## Si-terminated IrSi(011) slab with Al substituted at one Si site 1.5 Å below the surface, lattice parameters b < a < c
BEEF-vdW on rescaled rev-vdW-DF2 geometries results
remark: the same calculation in rev-vdW-DF2 missed its lab check on pure metals
substitutional formation energy E_form (Al supplied by solid aluminum, Si removed to solid silicon): 0.30 eV
E_seg (vs. equivalent site 4.5 Å deep, negative when this site is preferred): 0.04 eV

## hexagonal SiC (P6₃mc), Ge_C at a single Shockley stacking fault (1SSF) of type (3,1) on (0001), 4H polytype, Zhdanov stacking sequence running towards the silicon face, in the 0 charge state
HSE06 on r2SCAN geometries (VASP) results
remark: not checked against measurements
segregation energy at the site closest to the fault plane (relative to the bulk cubic site, negative if bound): 0.009 eV
ΔE_seg (most stable site near the fault vs. bulk cubic site, < 0 if bound): -0.001 eV

## β-Si3N4(0001) with 6.0 NH2 and 6.0 NH per nm², reaction N-SiH2I* + N → N-SiHI* + NH (hydrogen abstraction by a radical; following N-H* + SiH2I2 → N-SiH2I* + HI; the grafted Si is bonded to one NH of the surface), 1.50 nm² cell
HSE06-D3(BJ)//r2SCAN+rVV10 results
computed initial band gap Eg of the thin slab with its surface states: 4.44 eV
ε_HOMO of the starting slab relative to the vacuum level: -5.41 eV
E_LUMO − E_vac of the slab before reaction: -0.97 eV
computed thin-slab band gap including surface states at the transition state: 2.52 eV
computed post-reaction bandgap of the thin slab with surface states included and any volatile product desorbed: 2.53 eV
energy of the slab's highest occupied state with respect to vacuum after reaction and desorption of any gaseous byproduct: -5.42 eV

## gaseous Ta(NH2)2⁺, triplet, cation of: diamidotantalum
ωB97X-D3(BJ) results
remark: a ground state's spin is unsure
distance from central Ta to ligand N: 1.913 Å
angle N-Ta-N: 120 deg

## aqueous reaction of H₃PO₄ with Si(NH₂)₂(OH)–NH₂ (a molecular model of silicon nitride) to cleave the Si–N linkage, associative attack at 1 molar etchant, with 3 more water molecules included explicitly
ωB97M-V/SMD//B3LYP-D4 results
remark: this method missed its lab check
reactant complex (RC) electronic energy relative to infinitely separated reactants: -79.9 kJ/mol
electronic energy of TS1 (Si–O bond formation and H transfer) relative to the separated reactants: -64.7 kJ/mol
electronic energy of INT1 (adduct) relative to the isolated reactants: -164.8 kJ/mol
Eel(INT2, adduct) − Eel(separated reactants): -164.9 kJ/mol
electronic energy of the second saddle point (Si-N breaking) relative to the separated-reactant asymptote: -107.6 kJ/mol
electronic energy of the product complex relative to the isolated reactants: -148.1 kJ/mol

## hydroxylated monoclinic HfO2(-111), with 2.3 terminal OH and 2.3 bridging OH per nm², surface O atom (bonded to Hf, and to Hf of the adsorbate; accepting an H bond from O; level with the adsorbate-free surface's top heavy atom) beside the adsorbed product of the step O-H* + HfCp(NMe2)3 → O-Hf(NMe2)3* + CpH, coverage 0.76 per nm²
HSE06 ΔSCF on r2SCAN+rVV10 geometries results
remark: its lab check passed, but had no case like this; the product may have lower forms
O 1s core-level binding energy (CLBE, from the surface's pre-adsorption vacuum level, aligned to one measured peak): 534.97 eV
binding energy offset of the oxygen 1s photoemission peak from the substrate's own peak: -0.23 eV

## InSb (F-43m), in tension along [110], other stresses relaxed
r2SCAN results
[001] lateral strain at a longitudinal tensile strain of 15%: -8.9 %
[001] lateral strain at a longitudinal tensile strain of 17.5%: -10.7 %
[001] lateral strain at a longitudinal tensile strain of 20%: -12.9 %
[001] lateral strain at a longitudinal tensile strain of 22.5%: -15.7 %
[001] lateral strain at a longitudinal tensile strain of 23.8%: -17.2 %
[001] lateral strain at a longitudinal tensile strain of 25%: -19.7 %

## Cl atom transfer from adsorbed SiBrCl to the Si-terminated Mo₃Si(110) surface, leaving SiBr*
harmonic transition-state theory on RPBE//rev-vdW-DF2 results
log10 of the rate constant of the forward reaction in s⁻¹ at 200 °C: 7.7
log10 of the rate constant of the forward reaction in s⁻¹ at 300 °C: 8.6
log10 of the rate constant of the forward reaction in s⁻¹ at 400 °C: 9.2
log10 kb (s⁻¹ per site, unit coverages) at 300 °C: 8.6

## amorphous InGaZnO_x (In/Ga/Zn molar ratio 5/1/3), O atom (bonded to 4 In; 2.65 Å from the defect) at interstitial H (charge +1; as a hydroxyl; nearest metals In at 2.5 Å, In at 2.5 Å, In at 3.0 Å, In at 3.0 Å and In at 3.0 Å)
LAK on r2SCAN geometries results
remark: such values missed their lab check; a learned potential made the glass
¹⁷O quadrupole coupling constant (C_Q): 2.88 MHz

## Ni–Cl bond scission of NiCl* to Ni* + Cl* over Ni(111)
optB88-vdW//rev-vdW-DF2 results
remark: the same calculation in rev-vdW-DF2 missed its lab check
Ea from the adsorbed reactant: 0.28 eV

## clean (0001) facet of Ru, reaction [C2H3O2]* + Ru(C6H6)(chd) → [C2H3O2]Ru(C6H6)* + chd (Ru(C6H6)(chd) = (benzene)(1,3-cyclohexadiene)ruthenium) at a full inhibitor layer of acetic acid (bound by AcOH → C2H3O2* + ½ H2; 7.6 per nm²), slab cell with a surface area of 1.57 nm²
rev-vdW-DF2//r2SCAN+rVV10 results
remark: not checked against measurements
overall energy change of reaction from isolated reactants to isolated products: 3.00 eV

## TiC(100) (clean surface), inhibitor layer of butanethiol (bound by BuSH → C4H9S* + H*), 1.21 nm² periodic slab, molecular surface concentration 0.8 nm⁻²
r2SCAN+rVV10 results
Φ: 3.60 eV

## aqueous-phase [VO(C₂O₄)(OH)(H₂O)₂], distorted octahedral, singlet, ligand bound by 2 carboxyl O; ligand, in any protonation state: oxalate
ωB97M-V/SMD//B3LYP-D4 with no outer waters results
V charge in Knizia's intrinsic atomic orbital scheme: 1.49 e
intrinsic atomic orbital charge on the oxalate ligand: -1.21 e
average intrinsic atomic orbital (IAO) charge per coordinated water molecule: 0.17 e
hydroxide ligand IAO charge: -0.25 e
O(oxo) IAO charge: -0.37 e
intrinsic atomic orbital (IAO) charge of the most positive hydrogen: 0.455 e

## gas-phase reaction BH2(vinyl) → BH2 + vinyl
a collision-limit estimate on r2SCAN-D4//PBE0-D3(BJ) results
remark: not checked against measurements
log10 of an upper bound on the high-pressure rate constant in s⁻¹ at 200 °C: -32.3
log10 of an upper bound on the high-pressure rate constant in s⁻¹ at 300 °C: -23.4
log10 of an upper bound on the high-pressure rate constant in s⁻¹ at 400 °C: -17.1

## F at an interstitial site in amorphous Ga-Zn oxide (Ga:Zn = 5:1 at. ratio), fluoride site at q = -1, F–Ga bond lengths 1.96 and 2.00 Å, Fermi level at the CBM, referenced to ½F₂
HISS results
remark: a learned potential made the glass; not checked against measurements; one site in one model
defect formation energy, q = -1: -4.10 eV

## V_O+H complex in a-InGaO with In:Ga = 1:1, mean over sites, Fermi level at the conduction band minimum, against ½O₂ and ½H₂
HSE06 (relaxed in HSE06) results
remark: a learned potential made the glass; not checked against measurements
defect formation energy, q = +1: 3.28 eV

## amorphous InGaZnO₄ generated with a cooling rate of 270 K/ps, In atom (neighbours O at 2.13, 2.14, 2.14, 2.15, 2.39 and 2.57 Å; nearest metal Ga at 3.00 Å; 4.71 Å from the defect) at an O vacancy (charge +1; the missing O was bonded to 1 Ga and 2 Zn; nearest metals Ga at 1.6 Å, Zn at 2.0 Å, Zn at 2.4 Å, Ga at 2.7 Å and Ga at 2.7 Å)
HSE06 on r2SCAN geometries results
remark: a learned potential made the glass; this form is never the stable one in HSE06
s contribution to the local spin moment in the PAW sphere: 0.002 electrons
on-site p spin magnetisation within the PAW radius: 0.001 electrons
net spin of d character in the atom's projector augmented-wave sphere: 0.000 electrons

## wurtzite ZnO (P63mc), Na on Zn's site next to interstitial H, charge 0
r2SCAN results
remark: such values missed their lab check
initial-state ΔBE(O 1s) vs. defect-free crystal (single atom at r = 0.6 Å from defect center): 1.19 eV
initial-state O 1s core-level binding energy shift relative to the pristine crystal, averaged over 2 atoms at 3.2 Å from the defect center (lower value of 2 inequivalent site types at that distance): -0.83 eV
initial-state O 1s core-level binding energy shift relative to the pristine crystal for an atom 3.2 Å from the defect center (higher value of 2 inequivalent site types at that distance): -0.76 eV
ΔEB(O 1s) relative to the perfect crystal (initial state, mean of 2 atoms 3.3 Å from the defect centre): 0.13 eV
ΔEB(O 1s) relative to the perfect crystal (initial state, mean of 2 atoms 3.4 Å from the defect centre): 0.18 eV

## aqueous equilibrium [TiF6]²⁻ + F⁻ ⇌ [TiF7]³⁻
LC-ωPBE-D3(BJ)/SMD//B3LYP-D4 with no outer waters results
remark: the same calculation in ωB97M-V/SMD missed its lab check; the method's mean absolute error on like measurements is 8.8 log units
binding constant expressed as log10 K at 25 °C: -19.7

## clean Ta(110) single-crystal surface, ordered monolayer of the thiol C2H6S (R-SH → RS* + ½ H2, R = ethyl), molecular coverage 5.21 nm⁻², 2 per periodic cell
rev-vdW-DF2 results
remark: this kind of calculation missed its lab check; such changes were mostly too negative
work function shift relative to the uncoated surface: -2.47 eV

## 0.50 ML O/W(110) in the (2×1) phase (3-fold hollow sites), reaction Hf(NEtMe)4 → C12H31HfN4* + H* (by C-H scission, on the surface's metal atoms; Hf(NEtMe)4 = tetrakis(ethylmethylamido)hafnium), 1.13 nm² periodic slab, gas held at 10 Pa
transition-state theory on rev-vdW-DF2//r2SCAN+rVV10 results
remark: this method missed its lab check on sticking probabilities; assumes that the H is carried off; crowded by its periodic images; with estimated vibrations
log10(r_net / s⁻¹) per site at 150 °C, competing reactions neglected: 4.1
log10(r_net / s⁻¹) per site at 250 °C, competing reactions neglected: 4.1
log10(r_net / s⁻¹) per site at 350 °C, competing reactions neglected: 4.0
log10(r_net / s⁻¹) per site at 450 °C, competing reactions neglected: 3.9

## wurtzite AlN, substitutional As on the N site (As_{N})
DD-RSH-CAM results
remark: a further charge may be stable
highest thermodynamically stable charge state: 6 e

## monoclinic HfZrO₄ (Pc), H interstitial (Hᵢ), N↑ − N↓ equivalent to 1 μB at q = 0 and 0 μB at q = -1
r2SCAN results
remark: one charge is never the lowest (negative U); such values missed their lab check
reorganisation energy λ for q = 0, starting at the q = -1 equilibrium geometry: 1.81 eV

## monoclinic ZrO₂, complex formed by substitutional F on the O site and a H interstitial (F_{O}–Hᵢ), charge +1, spin 1/2, on the O site with 3 Zr at a mean 2.09 Å, about C1 symmetry, nucleus: H with 1 O at 0.97 Å and 1 Zr at 2.48 Å, part of the defect, 2.58 Å from the atom with the most spin
HSE06 results
remark: this charge is never the stable one
isotropic ¹H HFCC a_iso: 26.0 MHz
axial component b of the ¹H hyperfine tensor (with A∥ = a + 2b): 2.32 MHz
Voronoi spin population of the atom: 0.014 electrons
atomic s spin population ρs (PAW sphere): 0.006 electrons

## gas-phase reaction GaBr3(NMe3) → GaBr3 + NMe3
a collision-limit estimate on PBE0-D3(BJ) results
remark: not checked against measurements
log10 of an upper bound on the high-pressure rate constant in s⁻¹ at 200 °C: 2.7
log10 of an upper bound on the high-pressure rate constant in s⁻¹ at 300 °C: 5.5
log10 of an upper bound on the high-pressure rate constant in s⁻¹ at 400 °C: 7.5

## gas-phase reaction AlF₃ + HCl → AlClF₂ + HF
transition-state theory with Eckart tunneling on PBE0-D3(BJ)//ωB97X-D3(BJ) results
remark: the same calculation in ωB97M-V missed its lab check on rates; in ωB97M-V at 300 °C it's limited by the products' separation, so only an upper bound; overstated, as the saddle lies below the reactants
base-10 logarithm of the limiting high-pressure rate constant k∞ in cm³ molecule⁻¹ s⁻¹ at 100 °C: -11.5
base-10 logarithm of the limiting high-pressure rate constant k∞ in cm³ molecule⁻¹ s⁻¹ at 200 °C: -10.9
base-10 logarithm of the limiting high-pressure rate constant k∞ in cm³ molecule⁻¹ s⁻¹ at 300 °C: -10.6
base-10 logarithm of the limiting high-pressure rate constant k∞ in cm³ molecule⁻¹ s⁻¹ at 400 °C: -10.6

## gaseous SBr⁺, triplet, cation of: sulfur monobromide
PBE0-D3(BJ)//ωB97X-D3(BJ) results
remark: the singlet is spin-contaminated, so the true gap is probably about twice this
singlet–triplet electronic energy gap (ES − ET): 0.28 eV

## reaction Cu(dmap)2* → Cu(dmap)* + dmap* on Al-terminated θ-CuAl2(001), dmap: 1-dimethylamino-2-propoxide
RPBE//rev-vdW-DF2 results
remark: this method puts whole depositions too far uphill
surface reaction energy ΔE, each adsorbate in its own cell: -1.04 eV

## orthorhombic (oIII, Pca2_1) Hf₀.₅Zr₀.₅O₂ with 1.56% of its oxygen sites left vacant without charge compensation, ε_biax = -2%, (001) film, one Hf₁₆Zr₁₆O₆₃ SQS, monodomain, axes: 1 long, 3 along P (P = 0 in fluorite)
LDA results
remark: not checked against measurements
elastic tensor component C44: 93 GPa
elastic tensor component C55: 107 GPa
elastic tensor component C66: 154 GPa

## amorphous In-Ga-Zn oxide (In:Ga:Zn = 1:3:2), O atom (bonded to 2 Ga and 2 Zn at 1.87 to 2.27 Å), defect-free, quenched sample 2
HSE06 on r2SCAN geometries results
remark: such values missed their lab check; a learned potential made the glass; the sign means little, as η is near 1
¹⁷O quadrupole coupling constant (C_Q): 3.65 MHz

## Mg/Hf co-substituted wurtzite AlN with cation-site fractions of 16.7% Mg and 16.7% Hf, (0001)-oriented film at 0% biaxial strain, single Al₃₂Mg₈Hf₈N₄₈ special quasirandom structure
HSE06 on r2SCAN+rVV10 geometries results
remark: this method missed its lab check
computed band gap Eg (counting any defect levels): 3.47 eV

## cleavage of the IrO₂–H bond in gas-phase IrO₂H
r2SCAN-D4//ωB97X-D3(BJ) results
remark: not checked against measurements
bond dissociation energy at 0 K: 3.68 eV